DFT results

Crystal & Symmetry & Functional & Remark & Magnetic moment per atom [μB/atom] \\
\hline
Ti3Mg16Si5O32 & Pm & r2SCANh & - & 0.00 \\
RuSrF5 & C2/c & r2SCAN meta-GGA & - & 0.14 \\
Tm3O4Br & Cmcm & DFT (PBE) & 4f moments left out & 0.00 \\
MnLiBr3 & P6_322 & r2SCAN+U+rVV10 & - & 0.00 \\
TiO2 & Pmmn & r2SCAN meta-GGA & - & 0.00 \\
Cu2B2SeS3 & C2 & r2SCAN+rVV10 & - & 0.00 \\
InAgI4 & C2 & DFT (PBE) & - & 0.00 \\
Zr3O & P-31m & r2SCAN meta-GGA & - & 0.00 \\